Calculated properties

- InW3 (Fm-3m): PBE (remark: doubtful: the cell and its end members may not have kept one structure) mixing energy relative to W and In in the Im-3m structure 607.4 meV per atom